DFT results

Calculations on the homogeneous gas-phase protolytic reaction between TaHF4 and H2 producing TaH2F3 and HF with transition-state theory with Eckart tunneling on PW6B95-D3(BJ)//ωB97X-D3(BJ) (remark: the same calculation in ωB97M-V missed its lab check on rates) yield a common logarithm of the high-pressure limiting rate coefficient in cm³ molecule⁻¹ s⁻¹ at 100 °C of -34.8, a common logarithm of the high-pressure limiting rate coefficient in cm³ molecule⁻¹ s⁻¹ at 200 °C of -30.0, a common logarithm of the high-pressure limiting rate coefficient in cm³ molecule⁻¹ s⁻¹ at 300 °C of -26.8 and a common logarithm of the high-pressure limiting rate coefficient in cm³ molecule⁻¹ s⁻¹ at 400 °C of -24.6.
With r²SCAN+rVV10 on rescaled r²SCAN geometries, we obtain for B migration by the interstitial mechanism in WC [P-6m2] (on the way B takes a site of C and pushes that atom out) (remark: not checked against measurements; a lower path may have been missed) a 3D migration energy barrier E_m without zero-point correction of 5.50 eV and a 3D diffusion barrier with r2SCAN zero-point correction of 5.48 eV.
With HSE06, we obtain for a Ba–Ba defect pair (Ba_Hf–Ba_Hf) in monoclinic hafnium(IV) oxide [P21/c, monoclinic] (charge -1, spin 1/2, about C1 symmetry, nucleus: O with 1 O at 2.01 Å, 2 Hf at 2.01 to 2.32 Å and 2 Ba at 2.45 to 2.57 Å, part of the defect and with the most spin) (remark: this charge is never the stable one) a smallest-magnitude principal value of the ¹⁷O hyperfine tensor of 17.4 MHz, an intermediate-magnitude principal value of the ¹⁷O hyperfine tensor of 19.4 MHz, an oxygen-17 hyperfine interaction tensor eigenvalue farthest from zero of -245 MHz and a core spin-polarisation contribution to A_iso(¹⁷O) of 75.6 MHz.
With ωB97M-V/C-PCM//B3LYP-D4, we obtain for the aqueous cleavage of the Si-N bond of Si(CH3)3-NHSiH3 (a cluster model of SiCN) by HF with HCl (3 further explicit waters, etchant at 1 mol/L, its parts already together, direct path with no adduct) (remark: this method missed its lab check; the change with temperature is unreliable; ωB97M-V's Si-N barriers are far below those from measured etch rates) a log10 of the Eyring rate constant per bond (s⁻¹) at 80 °C and 1 M preassociated etchant of 7.0.
With ωB97M-V//ωB97X-D3(BJ), we obtain for the gas-phase ligand exchange Rh(acac)(cod) + AlI3 → Rh(cod)I + Al(acac)I2 (acac: acetylacetonate, cod: 1,5-cyclooctadiene) (remark: not checked against measurements) a ΔH_rxn at 298 K of -111.6 kJ mol⁻¹, a reaction Gibbs energy Δ_rG at 100 °C and 1 bar of -118.0 kJ mol⁻¹, a reaction Gibbs energy Δ_rG at 200 °C and 1 bar of -119.6 kJ mol⁻¹, a reaction Gibbs energy Δ_rG at 300 °C and 1 bar of -121.2 kJ mol⁻¹ and a reaction Gibbs energy Δ_rG at 400 °C and 1 bar of -122.7 kJ mol⁻¹.
With r²SCAN with semicore states, we obtain for a Zn atom (bonded to 4 O at 1.92 to 2.12 Å) in Ga-Zn-O in the amorphous phase (Ga:Zn at. ratio 1:5) (melt-quench model no. 6, without defects) (remark: such values missed their lab check; a learned potential made the glass) a ⁶⁷Zn C_Q of 26.9 MHz.
Calculations on CoCp(CO)2 adsorbed on hydroxylated wurtzite ZnO(10-10), with 3.0 terminal OH, 3.0 bridging OH and 3.0 H2O per nm² (coverage 0.75 per nm², intact) with ωB97M-V//r²SCAN+rVV10 (remark: not checked against measurements) yield an E_ad (negative values indicate attraction to the surface) of -0.61 eV.
Calculations on a Zn atom (bonded to 4 O at 1.92 to 2.12 Å) in a-InGaZnO (In:Ga:Zn = 5:1:6) (melt-quench model no. 6, without defects) with LAK on r²SCAN geometries (remark: such values missed their lab check; a learned potential made the glass) yield a ⁶⁷Zn C_Q of 41.0 MHz.
With r²SCAN+rVV10//rev-vdW-DF2, we obtain for TaCp2N adsorbed on N-terminated ε-TaN(10-11) (remark: the same calculation in rev-vdW-DF2 missed its lab check; an adsorbate's ring lies on the surface, and has nearly left its metal) a formation energy relative to Ta(s), CH4(g), NH3(g) and H2(g) of 8.00 eV.
With DD-RSH-CAM + a hydrogenic model with r²SCAN's band mass, we obtain for interstitial Zn in rhombohedral Bi2Te3 [R-3m] (remark: a lower state may be missing; spin-orbit coupling matters here, and is left out; this method missed its lab check) a trap level E_t − E_v (2+/+) of 0.70 eV, a trap depth E_c − E_t (2+/+) of 0.00 eV, a trap level E_t − E_v (+/0) of 0.70 eV and a trap depth E_c − E_t (+/0) of 0.00 eV.
With r²SCAN+rVV10, we obtain for a shorted capacitor of wurtzite Al0.75Sc0.25N (0001) between V(110) electrodes (8 cation planes thick, ordered alloy with zigzag chains of the rarer cation, bcc V strained to fit the film, single domain) (remark: not checked against measurements) a lowest eigenvalue of the in-plane strain tensor of the electrode matched to the film (tension positive) of -1.3 % and a principal strain ε_max of the electrode constrained to the film lattice (negative if compressive) of 5.3 %.
Calculations on the reaction SiCl4* → SiCl3* + Cl* on Ni-terminated δ-Ni2Si(100) (axes b < a < c) precovered with 22.9 Ni per nm² (1.05 nm² cell) with optB88-vdW//rev-vdW-DF2 (remark: the same calculation in rev-vdW-DF2 missed its lab check on clean surfaces' barriers; the saddle is mainly another motion than the bond's breaking; the clean surface's value is doubtful; further bonds break past the saddle) yield a ΔE_a,app (covered − clean), with gas-phase reference states of -0.34 eV.
Calculations on a Ni-for-Al substitution (Ni_Al) in ordered In0.25Al0.75P [P-43m, cubic] (ordered alloy, under the most favorable growth conditions for the defect, Δμ_Ni = -0.66 eV and Δμ_Al = -1.19 eV relative to the elemental phases) with r²SCAN with HSE06 band edges (remark: not checked against measurements) yield a formation energy in the +2 charge state with the Fermi level at the valence band maximum of 1.57 eV, a formation energy in the +1 charge state with the Fermi level at the valence band maximum of 1.67 eV, a formation energy in the 0 charge state with the Fermi level at the valence band maximum of 1.92 eV, a formation energy in the -1 charge state with the Fermi level at the valence band maximum of 2.92 eV, a formation energy in the -2 charge state with the Fermi level at the valence band maximum of 4.99 eV and a formation energy (E_F = E_g/2) of 1.71 eV.
With optB86b-vdW on r²SCAN geometries, we obtain for Be diffusion via vacancies in molybdenum monocarbide (MoC) [P-6m2, hexagonal] (on the Mo sublattice, in a pair with one Mo vacancy) (remark: the same calculation in r2SCAN missed its lab check) an activation energy of diffusion at a fixed vacancy concentration of 2.15 eV.
With HSE06 on r²SCAN geometries, we obtain for a Zn atom (bonded to 4 O; 2.47 Å from the defect) at interstitial H (charge -1; as a hydroxyl; nearest metals Zn at 2.5 Å, In at 2.6 Å, In at 2.6 Å, Zn at 2.7 Å and In at 2.9 Å) in In-Zn-O in the amorphous phase (In:Zn at. ratio 2:1) (remark: such values missed their lab check; a learned potential made the glass; it may ionize in a larger cell; metals trap two of the electrons, and in HSE06 such forms are almost never as stable as charge +1; includes a lasting rearrangement of the glass) a ⁶⁷Zn C_Q of 19.4 MHz.
With r2SCAN, we obtain for substitutional Rh (Rh_Os) in osmium (Os) [P63/mmc, hexagonal] (remark: not checked against measurements) a Rh defect formation energy (reference: elemental bulk Rh) of 0.14 eV.